At the DFT-r2SCAN level, an In atom (bonded to 5 O; 2.48 Å from the defect) at an O vacancy (charge +2; the missing O was bonded to 3 In and 1 Zn; nearest metals In at 2.4 Å, In at 2.4 Å, In at 2.5 Å, Zn at 2.5 Å and Zn at 3.2 Å) in amorphous 4:1:1 indium-gallium-zinc oxide (remark: not checked against measurements; a learned potential made the glass; without the cell's charged background, about 0.2 eV higher per unit of positive charge; with the core hole its sign may differ) shows an In 1s binding energy shift without final-state effects, relative to the In average in the defect-free film of 0.52 eV and an initial-state In 1s core-level binding energy shift relative to the same atom in the defect-free structure of 0.60 eV.
According to DFT-r2SCAN, an In atom (bonded to 5 O; to 6 O without the defect; 2.06 Å from the defect) at an O vacancy (charge 0; the missing O was bonded to 2 In and 2 Zn; nearest metals In at 2.1 Å, Zn at 2.1 Å, Zn at 2.6 Å, In at 3.2 Å and In at 3.5 Å) in amorphous 4:2:3 indium-gallium-zinc oxide (remark: not checked against measurements; a learned potential made the glass; it may ionize in a larger cell; includes a lasting rearrangement of the glass; with the core hole its sign may differ) has an In 1s binding energy shift without final-state effects, relative to the In average in the defect-free film of 0.26 eV and an initial-state In 1s core-level binding energy shift relative to the same atom in the defect-free structure of 0.16 eV.
According to DFT-r2SCAN, an In atom (bonded to 6 O; 4.00 Å from the defect) at interstitial H (charge -1; as a hydroxyl; nearest metals Ga at 2.5 Å, Ga at 2.6 Å, Ga at 2.9 Å, Ga at 3.0 Å and Zn at 3.2 Å) in amorphous In-Ga-Zn oxide (In:Ga:Zn = 1:2:1) (remark: not checked against measurements; a learned potential made the glass; metals trap two of the electrons, and in HSE06 such forms are almost never as stable as charge +1; without the cell's charged background, about 0.2 eV higher per unit of positive charge; with the core hole its sign may differ) has an In 1s binding energy shift without final-state effects, relative to the In average in the defect-free film of -0.52 eV and an initial-state In 1s core-level binding energy shift relative to the same atom in the defect-free structure of 0.10 eV.
At the DFT-r2SCAN level, an In atom (neighbours O at 2.09, 2.14, 2.19, 2.19 and 2.64 Å; H at 1.85 Å; nearest metal In at 3.12 Å; 1.85 Å from the defect) at an O vacancy holding one H (charge +1; as H on metal; the missing O was bonded to 3 In; nearest metals In at 1.6 Å, In at 2.2 Å, In at 2.4 Å, In at 3.1 Å and In at 3.8 Å) in amorphous In2O3 (remark: not checked against measurements; a learned potential made the glass; includes a lasting rearrangement of the glass; without the cell's charged background, about 0.2 eV higher per unit of positive charge; with the core hole its sign may differ) shows an In 1s binding energy shift without final-state effects, relative to the In average in the defect-free film of 0.41 eV and an initial-state In 1s core-level binding energy shift relative to the same atom in the defect-free structure of 0.24 eV.
At the DFT-r2SCAN level, an In atom (bonded to 5 O; 3.37 Å from the defect) at an O vacancy (charge +2; the missing O was bonded to 1 In and 3 Zn; nearest metals Zn at 2.1 Å, In at 2.2 Å, Zn at 2.3 Å, Zn at 2.4 Å and In at 3.4 Å) in a-InZnO (In:Zn = 1:3) (remark: not checked against measurements; a learned potential made the glass; includes a lasting rearrangement of the glass; without the cell's charged background, about 0.2 eV higher per unit of positive charge; with the core hole its sign may differ) shows an In 1s binding energy shift without final-state effects, relative to the In average in the defect-free film of 0.10 eV and an initial-state In 1s core-level binding energy shift relative to the same atom in the defect-free structure of -0.12 eV.
According to DFT-r2SCAN, an In atom (neighbours O at 2.13, 2.16, 2.20, 2.26 and 2.57 Å; H at 1.79 Å; nearest metal Ga at 3.01 Å; 1.79 Å from the defect) at interstitial H (charge -1; as H on metal; nearest metals In at 1.8 Å, Ga at 1.8 Å, In at 3.1 Å, Ga at 3.1 Å and In at 3.4 Å) in amorphous In-Ga-Zn oxide (In:Ga:Zn = 3:1:1) (remark: not checked against measurements; a learned potential made the glass; usually not the lowest form at this charge; without the cell's charged background, about 0.2 eV higher per unit of positive charge; with the core hole its sign may differ) has an In 1s binding energy shift without final-state effects, relative to the In average in the defect-free film of -0.04 eV and an initial-state In 1s core-level binding energy shift relative to the same atom in the defect-free structure of -0.39 eV.
According to DFT-r2SCAN, an In atom (with a share of the trapped electrons; neighbours O at 2.09, 2.17, 2.19 and 2.38 Å; nearest metal In at 2.78 Å; 2.77 Å from the defect) at interstitial H (charge -1; as a hydroxyl; nearest metals Zn at 2.4 Å, In at 2.6 Å, In at 2.8 Å, In at 2.9 Å and In at 3.1 Å) in amorphous 5:1:6 indium-gallium-zinc oxide (remark: not checked against measurements; a learned potential made the glass; metals trap two of the electrons, and in HSE06 such forms are almost never as stable as charge +1; includes a lasting rearrangement of the glass; without the cell's charged background, about 0.2 eV higher per unit of positive charge; with the core hole its sign may differ) has an In 1s binding energy shift without final-state effects, relative to the In average in the defect-free film of 0.37 eV and an initial-state In 1s core-level binding energy shift relative to the same atom in the defect-free structure of 0.32 eV.
According to DFT-r2SCAN, an In atom (bonded to 5 O; to 6 O without the defect; 3.93 Å from the defect) at interstitial H (charge -1; as H on metal; nearest metals Ga at 1.6 Å, Zn at 1.8 Å, Ga at 2.9 Å, In at 3.0 Å and Ga at 3.2 Å) in a-InGaZnO4 (remark: not checked against measurements; a learned potential made the glass; usually not the lowest form at this charge; without the cell's charged background, about 0.2 eV higher per unit of positive charge; with the core hole its sign may differ) has an In 1s binding energy shift without final-state effects, relative to the In average in the defect-free film of -0.21 eV and an initial-state In 1s core-level binding energy shift relative to the same atom in the defect-free structure of 0.00 eV.
At the DFT-r2SCAN level, an In atom (bonded to 6 O; 3.23 Å from the defect) at interstitial H (charge -1; as H on metal; nearest metals In at 1.9 Å, In at 1.9 Å, Ga at 2.5 Å, Ga at 2.6 Å and In at 3.2 Å) in a-InGaO (In:Ga = 2:1) (remark: not checked against measurements; a learned potential made the glass; usually not the lowest form at this charge; includes a lasting rearrangement of the glass; without the cell's charged background, about 0.2 eV higher per unit of positive charge; with the core hole its sign may differ) shows an In 1s binding energy shift without final-state effects, relative to the In average in the defect-free film of -0.50 eV and an initial-state In 1s core-level binding energy shift relative to the same atom in the defect-free structure of -0.34 eV.
At the DFT-r2SCAN level, an In atom (bonded to 6 O; 3.56 Å from the defect) at an O vacancy (charge +2; the missing O was bonded to 3 In and 1 Ga; nearest metals Ga at 2.2 Å, In at 2.3 Å, In at 2.4 Å, In at 2.5 Å and Zn at 3.2 Å) in amorphous 3:1:2 indium-gallium-zinc oxide (remark: not checked against measurements; a learned potential made the glass; without the cell's charged background, about 0.2 eV higher per unit of positive charge; with the core hole its sign may differ) shows an In 1s binding energy shift without final-state effects, relative to the In average in the defect-free film of -0.25 eV and an initial-state In 1s core-level binding energy shift relative to the same atom in the defect-free structure of 0.17 eV.
At the DFT-r2SCAN level, an In atom (bonded to 4 O and 1 H; to 5 O without the defect; 1.87 Å from the defect) at an O vacancy holding two H (charge +2; as one H on metal and a hydroxyl; the missing O was bonded to 2 In and 2 Zn; nearest metals Zn at 2.0 Å, In at 2.1 Å, In at 2.6 Å, Zn at 3.0 Å and Zn at 3.0 Å) in a-InZnO (In:Zn = 1:2) (remark: not checked against measurements; a learned potential made the glass; without the cell's charged background, about 0.2 eV higher per unit of positive charge; with the core hole its sign may differ) shows an In 1s binding energy shift without final-state effects, relative to the In average in the defect-free film of 0.90 eV and an initial-state In 1s core-level binding energy shift relative to the same atom in the defect-free structure of 0.66 eV.
According to DFT-r2SCAN, an In atom (bonded to 5 O; 2.79 Å from the defect) at interstitial H (charge -1; as a hydroxyl; nearest metals Zn at 2.5 Å, Zn at 2.6 Å, In at 2.6 Å, In at 2.8 Å and Ga at 2.8 Å) in amorphous 2:1:1 indium-gallium-zinc oxide (remark: not checked against measurements; a learned potential made the glass; metals trap two of the electrons, and in HSE06 such forms are almost never as stable as charge +1; includes a lasting rearrangement of the glass; without the cell's charged background, about 0.2 eV higher per unit of positive charge; with the core hole its sign may differ) has an In 1s binding energy shift without final-state effects, relative to the In average in the defect-free film of 0.10 eV and an initial-state In 1s core-level binding energy shift relative to the same atom in the defect-free structure of 0.18 eV.
According to DFT-r2SCAN, an In atom (bonded to 5 O; 3.80 Å from the defect) at interstitial H (charge +1; as a hydroxyl; nearest metals Ga at 2.4 Å, Zn at 2.5 Å, Ga at 3.1 Å, In at 3.2 Å and Zn at 3.7 Å) in amorphous 3:2:1 indium-gallium-zinc oxide (remark: not checked against measurements; a learned potential made the glass; without the cell's charged background, about 0.2 eV higher per unit of positive charge; with the core hole its sign may differ) has an In 1s binding energy shift without final-state effects, relative to the In average in the defect-free film of -0.24 eV and an initial-state In 1s core-level binding energy shift relative to the same atom in the defect-free structure of 0.15 eV.
At the DFT-r2SCAN level, an In atom (bonded to 5 O; 3.65 Å from the defect) at interstitial H (charge -1; as a hydroxyl; nearest metals Zn at 2.5 Å, Zn at 2.5 Å, Zn at 2.6 Å, In at 2.7 Å and In at 2.7 Å) in amorphous In-Ga-Zn oxide (In:Ga:Zn = 2:1:3) (remark: not checked against measurements; a learned potential made the glass; metals trap two of the electrons, and in HSE06 such forms are almost never as stable as charge +1; includes a lasting rearrangement of the glass; without the cell's charged background, about 0.2 eV higher per unit of positive charge; with the core hole its sign may differ) shows an In 1s binding energy shift without final-state effects, relative to the In average in the defect-free film of 0.23 eV and an initial-state In 1s core-level binding energy shift relative to the same atom in the defect-free structure of -0.09 eV.
At the DFT-r2SCAN level, an In atom (neighbours O at 2.03, 2.10, 2.19 and 2.31 Å; H at 1.85 Å; nearest metal Ga at 3.16 Å; 1.85 Å from the defect) at an O vacancy holding one H (charge +1; as H on metal; the missing O was bonded to 4 In; nearest metals In at 2.0 Å, In at 2.3 Å, In at 2.6 Å, In at 2.7 Å and Ga at 3.4 Å) in amorphous 10:1:1 indium-gallium-zinc oxide (remark: not checked against measurements; a learned potential made the glass; without the cell's charged background, about 0.2 eV higher per unit of positive charge; with the core hole its sign may differ) shows an In 1s binding energy shift without final-state effects, relative to the In average in the defect-free film of 0.38 eV and an initial-state In 1s core-level binding energy shift relative to the same atom in the defect-free structure of 0.32 eV.
At the DFT-r2SCAN level, an In atom (bonded to 5 O; to 6 O without the defect; 2.64 Å from the defect) at an O vacancy (charge +2; the missing O was bonded to 3 In; nearest metals In at 2.2 Å, In at 2.4 Å, In at 2.6 Å, In at 3.2 Å and Zn at 3.3 Å) in a-InZnO (In:Zn = 2:1) (remark: not checked against measurements; a learned potential made the glass; without the cell's charged background, about 0.2 eV higher per unit of positive charge; with the core hole its sign may differ) shows an In 1s binding energy shift without final-state effects, relative to the In average in the defect-free film of 0.54 eV and an initial-state In 1s core-level binding energy shift relative to the same atom in the defect-free structure of 0.43 eV.
At the DFT-r2SCAN level, an In atom (bonded to 5 O; to 4 O without the defect; 3.89 Å from the defect) at interstitial H (charge -1; as H on metal; nearest metals Ga at 1.5 Å, Ga at 2.5 Å, In at 2.6 Å, In at 3.0 Å and In at 3.1 Å) in amorphous 2:2:1 indium-gallium-zinc oxide (remark: not checked against measurements; a learned potential made the glass; usually not the lowest form at this charge; includes a lasting rearrangement of the glass; without the cell's charged background, about 0.2 eV higher per unit of positive charge; with the core hole its sign may differ) shows an In 1s binding energy shift without final-state effects, relative to the In average in the defect-free film of 0.45 eV and an initial-state In 1s core-level binding energy shift relative to the same atom in the defect-free structure of -0.09 eV.
According to DFT-r2SCAN, an In atom (neighbours O at 2.03, 2.09, 2.13, 2.19 and 2.30 Å; nearest metal Ga at 2.83 Å; 2.17 Å from the defect) at an O vacancy (charge +2; the missing O was bonded to 1 In and 2 Ga; nearest metals In at 2.2 Å, Ga at 2.7 Å, Ga at 2.8 Å, In at 3.3 Å and Ga at 3.5 Å) in amorphous 1:4:1 indium-gallium-zinc oxide (remark: not checked against measurements; a learned potential made the glass; without the cell's charged background, about 0.2 eV higher per unit of positive charge; with the core hole its sign may differ) has an In 1s binding energy shift without final-state effects, relative to the In average in the defect-free film of 0.49 eV and an initial-state In 1s core-level binding energy shift relative to the same atom in the defect-free structure of 0.80 eV.
According to DFT-r2SCAN, an In atom (bonded to 5 O; 3.93 Å from the defect) at an O vacancy holding two H (charge 0; as two H on metals; the missing O was bonded to 3 In and 1 Zn; nearest metals In at 1.9 Å, In at 2.5 Å, In at 2.5 Å, Zn at 2.6 Å and In at 3.6 Å) in amorphous 5:1:3 indium-gallium-zinc oxide (remark: not checked against measurements; a learned potential made the glass; with the core hole its sign may differ) has an In 1s binding energy shift without final-state effects, relative to the In average in the defect-free film of 0.05 eV and an initial-state In 1s core-level binding energy shift relative to the same atom in the defect-free structure of -0.04 eV.
At the DFT-r2SCAN level, an In atom (bonded to 5 O; to 6 O without the defect; 3.66 Å from the defect) at interstitial H (charge +1; as a hydroxyl; nearest metals Ga at 2.5 Å, In at 2.6 Å, In at 2.6 Å, In at 2.9 Å and In at 2.9 Å) in a-InGaO (In:Ga = 1:2) (remark: not checked against measurements; a learned potential made the glass; includes a lasting rearrangement of the glass; without the cell's charged background, about 0.2 eV higher per unit of positive charge; with the core hole its sign may differ) shows an In 1s binding energy shift without final-state effects, relative to the In average in the defect-free film of 0.29 eV and an initial-state In 1s core-level binding energy shift relative to the same atom in the defect-free structure of -0.01 eV.
According to DFT-r2SCAN, an In atom (bonded to 6 O; 3.49 Å from the defect) at an O vacancy holding one H (charge -1; as H on metal; the missing O was bonded to 4 Zn; nearest metals Zn at 1.8 Å, Zn at 1.9 Å, Zn at 2.4 Å, Zn at 2.6 Å and Zn at 3.2 Å) in a-InZnO (In:Zn = 1:5) (remark: not checked against measurements; a learned potential made the glass; it may ionize in a larger cell; metals trap two of the electrons, and in HSE06 such forms are almost never as stable as charge +1; without the cell's charged background, about 0.2 eV higher per unit of positive charge; with the core hole its sign may differ) has an In 1s binding energy shift without final-state effects, relative to the In average in the defect-free film of 0.20 eV and an initial-state In 1s core-level binding energy shift relative to the same atom in the defect-free structure of 0.14 eV.
According to DFT-r2SCAN, an In atom (bonded to 5 O; to 6 O without the defect; 2.77 Å from the defect) at interstitial H (charge +1; as a hydroxyl; nearest metals In at 2.7 Å, In at 2.8 Å, In at 2.8 Å, In at 3.0 Å and In at 3.0 Å) in a-InGaO (In:Ga = 3:1) (remark: not checked against measurements; a learned potential made the glass; includes a lasting rearrangement of the glass; without the cell's charged background, about 0.2 eV higher per unit of positive charge; with the core hole its sign may differ) has an In 1s binding energy shift without final-state effects, relative to the In average in the defect-free film of 0.31 eV and an initial-state In 1s core-level binding energy shift relative to the same atom in the defect-free structure of 0.08 eV.
At the DFT-r2SCAN level, an In atom (bonded to 5 O; 3.77 Å from the defect) at an O vacancy (charge +2; the missing O was bonded to 1 In, 1 Ga and 1 Zn; nearest metals Ga at 1.9 Å, In at 2.1 Å, Zn at 2.3 Å, Zn at 3.2 Å and Zn at 3.3 Å) in amorphous In-Ga-Zn oxide (In:Ga:Zn = 1:1:4) (remark: not checked against measurements; a learned potential made the glass; includes a lasting rearrangement of the glass; without the cell's charged background, about 0.2 eV higher per unit of positive charge; with the core hole its sign may differ) shows an In 1s binding energy shift without final-state effects, relative to the In average in the defect-free film of -0.01 eV and an initial-state In 1s core-level binding energy shift relative to the same atom in the defect-free structure of -0.18 eV.
According to DFT-r2SCAN, an In atom (with a share of the trapped electrons; neighbours O at 2.17, 2.17, 2.18 and 2.35 Å; nearest metal Zn at 2.91 Å; 5.68 Å from the defect) at interstitial H (charge -1; as a hydroxyl; nearest metals Ga at 2.3 Å, Zn at 2.4 Å, Zn at 2.7 Å, Zn at 2.8 Å and In at 3.0 Å) in amorphous In-Ga-Zn oxide (In:Ga:Zn = 1:3:6) (remark: not checked against measurements; a learned potential made the glass; metals trap two of the electrons, and in HSE06 such forms are almost never as stable as charge +1; without the cell's charged background, about 0.2 eV higher per unit of positive charge; with the core hole its sign may differ) has an In 1s binding energy shift without final-state effects, relative to the In average in the defect-free film of 0.08 eV and an initial-state In 1s core-level binding energy shift relative to the same atom in the defect-free structure of -0.37 eV.
At the DFT-r2SCAN level, an In atom (bonded to 6 O; 2.76 Å from the defect) at interstitial H (charge -1; as H on metal; nearest metals Zn at 1.6 Å, In at 1.9 Å, Zn at 2.4 Å, Zn at 2.7 Å and In at 2.8 Å) in a-InZnO (In:Zn = 1:1) (remark: not checked against measurements; a learned potential made the glass; usually not the lowest form at this charge; without the cell's charged background, about 0.2 eV higher per unit of positive charge; with the core hole its sign may differ) shows an In 1s binding energy shift without final-state effects, relative to the In average in the defect-free film of -0.23 eV and an initial-state In 1s core-level binding energy shift relative to the same atom in the defect-free structure of 0.04 eV.
According to DFT-r2SCAN, an In atom (bonded to 5 O; 3.82 Å from the defect) at interstitial H (charge -1; as a hydroxyl; nearest metals Zn at 2.4 Å, Ga at 2.5 Å, Ga at 2.6 Å, In at 2.8 Å and Ga at 2.8 Å) in amorphous 2:1:2 indium-gallium-zinc oxide (remark: not checked against measurements; a learned potential made the glass; the structure isn't a minimum in HSE06; it may ionize in a larger cell; metals trap two of the electrons, and in HSE06 such forms are almost never as stable as charge +1; includes a lasting rearrangement of the glass; without the cell's charged background, about 0.2 eV higher per unit of positive charge; with the core hole its sign may differ) has an In 1s binding energy shift without final-state effects, relative to the In average in the defect-free film of -0.13 eV and an initial-state In 1s core-level binding energy shift relative to the same atom in the defect-free structure of 0.19 eV.